## A-La₂O₃, Zr-on-La substitution (Zr_La), net spin 0 μB at charge +1 and 1 μB at charge 0, in a metastable form at charge +1
DD-r2SCAN results
remark: such values missed their lab check
Franck-Condon photoionization energy for electron release from charge 0: 1.97 eV

## monoclinic ZrO2 (P21/c), Ru on Zr's site, net spin 0 μB at charge -2 and 1 μB at charge -3
r2SCAN results
remark: a lower electronic state was found; one charge is never the lowest (negative U); one charge would lose its carrier to a band; such energies were too low in their lab check
Franck-Condon photoionization energy for electron release from charge -3: 2.15 eV

## alpha-Al₂O₃ (R3̄c), interstitial Co (Coᵢ), net spin 1 μB at charge 0 and 0 μB at charge -1
HISS results
remark: one charge is never the lowest (negative U); a lower electronic state was found; such values missed their lab check
Franck-Condon photoionization energy for electron release from charge -1: 3.26 eV
vertical emission energy for radiative capture of a hole by the defect in charge state -1: 6.19 eV

## monoclinic HfO₂, Au-on-Hf substitution (Au_Hf), net spin 1 μB at charge 0 and 0 μB at charge -1
HSE06 results
remark: one charge is never the lowest (negative U); the host also self-traps holes; such energies were too low in their lab check
optical ionization energy (vertical) for hole detrapping from charge 0: 2.60 eV

## Si, S-vacancy complex (S_Si–V_Si), net spin 0 μB at charge 0 and 1 μB at charge -1
HSE06 results
remark: the spin is unsure; such energies were too low in their lab check
Franck-Condon photoionization energy for electron release from charge -1: 0.31 eV
vertical emission energy for radiative capture of a hole by the defect in charge state -1: 0.83 eV

## β-Si₃N₄, antisite N on the Si sublattice (N_Si), net spin 1 μB at charge -4 and 0 μB at charge -5
HSE06 results
remark: one charge is never the lowest (negative U); the same atoms are lower as another defect; an unsure charge correction; such energies were too low in their lab check
Franck-Condon photoionization energy for electron release from charge -5: 2.54 eV
vertical emission energy for radiative capture of a hole by the defect in charge state -5: 3.23 eV

## β-Ga₂O₃ (C2/m), O monovacancy (V_O), on the O site with 3 Ga neighbours at a mean 1.91 Å, net spin 0 μB at charge +2 and 1 μB at charge +1, in a metastable form at charge +2
DD-r2SCAN results
remark: one charge is never the lowest (negative U); such values missed their lab check
Franck-Condon photoionization energy for electron release from charge +1: 3.64 eV

## α-quartz SiO₂ (P3₂21), native O interstitial (Oᵢ), net spin 0 μB at charge 0 and 1 μB at charge -1
HISS results
remark: a lower electronic state was found; such values missed their lab check
Franck-Condon photoionization energy for electron release from charge -1: 8.13 eV
vertical emission energy for radiative capture of a hole by the defect in charge state -1: 0.84 eV

## GaN, Cu-on-Ga substitution (Cu_Ga), net spin 1 μB at charge -1 and 0 μB at charge -2
DD-r2SCAN results
remark: such values missed their lab check
Franck-Condon photoionization energy for electron release from charge -2: 0.97 eV
vertical emission energy for radiative capture of a hole by the defect in charge state -2: 2.72 eV

## cubic In₂O₃, Cu-on-In substitution (Cu_In), on the In site with 6 O neighbours at a mean 2.19 Å, net spin 2 μB at charge 0 and 1 μB at charge -1, in a metastable form at charge 0
r2SCAN results
remark: such energies were too low in their lab check
Franck-Condon photoionization energy for electron release from charge -1: 1.08 eV

## InGaZnO4 (P2/m), Tc on Ga's site, with its cations ordered, net spin 3 μB at charge +1 and 4 μB at charge 0
DD-r2SCAN results
remark: such values missed their lab check
Franck-Condon photoionization energy for electron release from charge 0: 2.43 eV
vertical emission energy for radiative capture of a hole by the defect in charge state 0: 1.66 eV

## ZnO, Rh-on-Zn substitution (Rh_Zn), net spin 2 μB at charge +1 and 3 μB at charge 0
DD-r2SCAN results
remark: a lower electronic state was found; such values missed their lab check
Franck-Condon photoionization energy for electron release from charge 0: 3.02 eV
vertical emission energy for radiative capture of a hole by the defect in charge state 0: 0.33 eV

## 4H-SiC (P6₃mc), Cl-on-C substitution (Cl_C), on the hexagonal site of C, net spin 1 μB at charge 0 and 0 μB at charge -1
DD-r2SCAN results
remark: such values missed their lab check
Franck-Condon photoionization energy for electron release from charge -1: 1.10 eV
vertical emission energy for radiative capture of a hole by the defect in charge state -1: 2.40 eV
optical ionization energy (vertical) for hole detrapping from charge 0: 3.48 eV

## ordered Hf₀.₅Zr₀.₅O₂ (Pc), Pt-on-Hf substitution (Pt_Hf), net spin 1 μB at charge +1 and 0 μB at charge 0
r2SCAN results
remark: the host also self-traps holes; such energies were too low in their lab check
optical ionization energy (vertical) for hole detrapping from charge +1: 1.32 eV

## GaAs, As monovacancy (V_As), net spin 0 μB at charge +1 and 1 μB at charge 0
DD-r2SCAN results
remark: one charge is never the lowest (negative U); such values missed their lab check
Franck-Condon photoionization energy for electron release from charge 0: 0.87 eV
vertical emission energy for radiative capture of a hole by the defect in charge state 0: 0.48 eV

## AlN, N monovacancy (V_N), net spin 0 μB at charge -1 and 1 μB at charge -2
r2SCAN results
remark: the spin is unsure; a lower electronic state was found; such energies were too low in their lab check
Franck-Condon photoionization energy for electron release from charge -2: 1.28 eV
vertical emission energy for radiative capture of a hole by the defect in charge state -2: 3.62 eV

## zinc-blende SiGe (F-43m), interstitial F, an ordered alloy, net spin 0 μB at charge +1 and 1 μB at charge 0
HISS results
remark: the same atoms are lower as another defect; one charge is never the lowest (negative U); such values missed their lab check
Franck-Condon photoionization energy for electron release from charge 0: 0.63 eV
vertical emission energy for radiative capture of a hole by the defect in charge state 0: 0.72 eV

## CuAu-type In₀.₅Ga₀.₅As, In monovacancy (V_In), net spin 2 μB at charge -1 and 1 μB at charge -2
DD-r2SCAN results
remark: such values missed their lab check
Franck-Condon photoionization energy for electron release from charge -2: 0.27 eV
vertical emission energy for radiative capture of a hole by the defect in charge state -2: 0.38 eV